According to optB88-vdW//r2SCAN+rVV10, Mo(CO)6 adsorbed on a full inhibitor layer of benzenethiol (bound by PhSH → C6H5* + S* + ½ H2; 2.0 per nm²), less one molecule per cell, on W (110), bare (simulation cell cross-section 1.48 nm²) (remark: not checked against measurements) has a molecular adsorption energy, E(surface + molecule) − E(surface) − E(molecule) of -0.67 eV.